{"compound": "thermal ALD of RhSi on Si-terminated MnP-type RhSi(011) (axes b < a < c) from Rh(acac)(CO)2, then SiH3N(CH3)2", "system": "doses: 10 Pa for 2 s then 100 Pa for 10 s, with 5 s purges, acac: acetylacetonate", "method": "a mean-field microkinetic model on optB88-vdW//rev-vdW-DF2 (worse than guessing on published processes)", "remark": "this model missed its lab check; growth from the precursor alone may be false; the precursor already loosens a ligand as it lands; the model has no sink for the precursor's carbon, so any that stays limits growth; saturation is unsure, as dense layers rebuild the surface; no growth of RhSi, with solid C favoured; that may be false, as this functional puts deposition too far uphill; not yet steady", "net growth per cycle (GPC) of Rh at 100 °C [atoms/nm²]": 0.012, "net growth per cycle (GPC) of Si at 100 °C [atoms/nm²]": 0.016}
{"compound": "β-Si₃N₄ (0001) with surface densities of 6.0 nm⁻² for NH₂ and 6.0 nm⁻² for NH", "system": "C atom (in CH5AlN; bonded to 3 H and Al) of the adsorbed product of the step N-AlMe2* + NH3 → N-AlMe(NH2)* + CH4 (earlier: AlMe3 monomer binds at N-H and loses Me as CH4), coverage 0.67 per nm²", "method": "r2SCAN ΔSCF on r2SCAN+rVV10 geometries", "remark": "not checked against measurements; the product may have lower forms", "C 1s binding energy shift relative to C bonded to 3 H and Al in gas-phase trimethylaluminum [eV]": -2.07, "initial-state C 1s binding-energy shift vs. C bound to 3 H and Al in gas-phase trimethylaluminum [eV]": -0.96, "final-state (screening) part of the C 1s shift (relative to C bonded to 3 H and Al in gaseous AlMe3) [eV]": -1.11}
{"compound": "hydroxylated m-HfO₂(1̄11) slab with 2.3 singly coordinated and 2.3 bridge-bonded OH groups per nm² of surface", "system": "C atom (in CHO2; bonded to H and 2 O) of reacted HCOOH (split into CHO2 (on Hf) and H (on O)), coverage 0.76 per nm²", "method": "r2SCAN ΔSCF on r2SCAN+rVV10 geometries", "remark": "its lab check passed, but had no case like this; other products may be lower; less sure, as electrons probably drifted into a level that the hole pulls down", "C 1s XPS binding energy referred to the vacuum level of the surface before adsorption and calibrated to a single measured peak [eV]": 293.92}
{"compound": "interstitial O in amorphous In-Ga-Zn oxide (In:Ga:Zn = 1:4:1)", "system": "at a site where it rests at charge 0 as a peroxide ion, with O bonded to Ga at 1.95 Å, Ga at 2.09 Å, and O bonded to Ga at 1.92 Å, Ga at 1.96 Å", "method": "r²SCAN", "remark": "a learned potential made the glass; not checked against measurements, and a related check on crystals missed; the RPA puts such levels lower in energy; one site in one model", "transition level (0/2-) below Ec [eV]": 1.30}
{"compound": "Cu", "space_group": "Fm-3m", "system": "Ru-Ru pair (Ru on Cu's site), 108-site supercell, 3.64 Å apart, on lattice sites 3.57 Å apart, sharing 4 host neighbours", "method": "PBEsol on rescaled r2SCAN geometries", "remark": "the same calculation in r2SCAN missed its lab check on indium's pairs in Cu and Ag; the interaction reaches far, so further shells and periodic images may matter; may not be converged with the k-mesh", "binding energy (positive for attraction) [eV]": -0.029}
{"compound": "amorphous SiOC (9 at.% C, no H, modeled as Si₄₂C₁₀O₆₄)", "system": "one triplet O2 molecule, at one cell's bottleneck, in a ring of 12 Si, 1 C and 11 O atoms, centred 2.94 Å from the nearest atom of the undisturbed glass, closest contact O to O 2.63 Å", "method": "r2SCAN+rVV10", "remark": "not checked against measurements; the glass is a bond-switching model; the search can miss sites where the gas takes an electron or reacts; the barrier is only a lower bound for its path", "overall permeation barrier along the optimal minimum-energy path (MEP) through the glass, referenced to the isolated gas species [eV]": 0.01, "diffusion barrier (highest point on the lowest-barrier path through the glass, relative to the lowest-energy site) [eV]": 0.30, "permeation-barrier zero-point correction ΔE_ZPE [eV]": 0.02}
{"compound": "isolated neutral V–Br diatomic system", "system": "lowest electronic state found, relative to the separate atoms", "method": "scalar-relativistic CCSD(T)", "remark": "not checked against measurements; less sure, as one determinant describes the pair poorly", "interaction energy at a separation of 1.6 Å [eV]": 6.391, "interaction energy at a separation of 2 Å [eV]": -2.337}
{"compound": "aqueous GeH(GeH₃)₂–H + H2O reaction (Ge–H cleavage, germanium cluster model)", "system": "no further explicit waters, etchant at 1 mol/L, direct path with no adduct", "method": "DLPNO-CCSD(T)/CBS//B3LYP-D4 plus ωB97M-V/SMD solvation", "remark": "this method missed its lab check; ωB97M-V's barriers for Ge and SiGe are far above those from measured etch rates", "effective activation Gibbs energy at 25 °C (maximum rise above the lowest preceding minimum, reactants included) [kJ/mol]": 229.9, "log10 of the per-bond transition state theory rate in s⁻¹ at 25 °C in pure H2O": -27.5}